Computed values

PET-MAD-S 1.6 (machine-learned potential) run on AlCuMg (I4mm, #107) (remark: without LO-TO splitting) finished: highest Γ-point phonon frequency = 300 1/cm
N12 run on Ge2Sn4Se5Te (P3m1), -1.5% biaxial strain in the (11-20) plane, other dimensions held finished: lowest q = 0 optical phonon frequency ν_opt (minus sign if imaginary) = 28.55 1/cm